Calculated properties

Q: What does PBEsol ΔSCF on r2SCAN+rVV10 geometries give for a C atom (in a molecule with no bond to the surface; bonded to 3 H and N; one of 6 alike) of intact adsorbed HfCp(NMe2)3 on α-cristobalite SiO2(101) surface with 4.9 single silanol groups per nm² (at a coverage of 0.61/nm²) (remark: its lab check passed, but had no case like this)?
A: The core-level C 1s binding energy (from the vacuum level of the adsorbate-free surface, calibrated to one measured line) is 291.34 eV.